## orthorhombic NbO4Tl (#30)
PBEsol results
bulk elastic modulus: 134 GPa

## monoclinic CuO2Sc (#12)
PBEsol results
remark: doubtful: it relaxed to a cell whose proportions differ from the given one's by over 8%
bulk elastic modulus: 148 GPa

## monoclinic Al2AsBiTe4 (#10)
PBEsol results
bulk elastic modulus: 52 GPa

## tetragonal CuW4 (#139)
MACE-MPA-0 (machine-learned potential) results
bulk elastic modulus: 265 GPa

## monoclinic BiCd2P3Si2 (#5)
MACE-MPA-0 (machine-learned potential) results
bulk elastic modulus: 58 GPa

## SrMgAu2 (P4/mmm)
PBEsol results
bulk elastic modulus: 61 GPa

## trigonal Au2BaGa2Mg (#164)
MACE-MPA-0 (machine-learned potential) results
bulk elastic modulus: 54 GPa

## orthorhombic Mn2Ni3RhSc2 (#69)
SevenNet-0 (machine-learned potential) results
remark: doubtful: it relaxed to a cell whose proportions differ from the given one's by over 8%
bulk elastic modulus: 125 GPa